formula  space group  case  method  remark  average outward relaxation of the first-neighbor shell around the defect [Å]  max. displacement of host atoms [Å]
monoclinic Al4N3P  Pm, no. 6  neutral Al monovacancy (V_Al) (site 3 of 4), biaxial ε_∥ = +1.5%, (001) plane in the ordered lattice's basis, cell size 32 atoms  GGA-PBE  -  0.271  0.654
monoclinic CrMoN4W2  Cm, no. 8  neutral N monovacancy (V_N) (next to 3 Cr and 3 W), periodic cell with 24 atoms  GGA-PBEsol  doubtful  0.002  0.103
body-centered tetragonal C  -  neutral lattice vacancy (V_C), periodic cell with 32 atoms  LDA  -  0.122  0.164
trigonal ordered In0.5Al0.5N  P3m1, no. 156  neutral N monovacancy (V_N) (next to 1 Al and 3 In), biaxial ε_∥ = +1.6%, (0001) plane in the ordered lattice's basis, cell size 36 atoms  GGA-PBEsol  -  -0.063  0.235
orthorhombic ordered Mg0.75Hg0.25S0.5Se0.5  Pmm2, no. 25  neutral Se antisite on the Hg site (Se_Hg), periodic cell with 32 atoms  GGA-PBE  -  -0.006  0.275
trigonal Al2C2HfW3  P3m1, no. 156  neutral Hf antisite on the W site (Hf_W) (site 3 of 3), periodic cell with 32 atoms  LDA  -  0.027  0.080
In2GaN3  Imm2  neutral Ga vacancy, 30-atom cell  GGA-PBEsol  -  0.295  0.405
orthorhombic ordered Ga0.75Al0.25As0.5Sb0.5  Pmm2, no. 25  neutral Ga monovacancy (V_Ga) (site 2 of 3), periodic cell with 32 atoms  GGA-PBE  -  -0.285  0.475